rev-vdW-DF2 gives SiCl2* on Ni/Si-terminated NiSi(111) precovered with 3.5 Cl*/nm² (simulation cell of 1.16 nm² in the surface plane) a shortest bond from adsorbate Si to surface Ni of 2.38 Å, a shortest bond from adsorbate Si to surface Si of 2.44 Å and a longest Cl-Si bond length within the adsorbate of 2.11 Å.
r²SCAN+rVV10 predicts that SiH3(NMe2) adsorbed on bare NiAl(110) (1.08 intact molecules per nm²) has a shortest bond from adsorbate Si to surface Ni of 2.26 Å, a shortest bond from adsorbate N to surface Al of 2.13 Å, a shortest bond from adsorbate H to surface Ni of 1.54 Å, a largest change in Si-H bond length on adsorption of 0.264 Å, a largest change in Si-N bond length on adsorption of 0.109 Å and a largest change in C-N bond length on adsorption of 0.027 Å.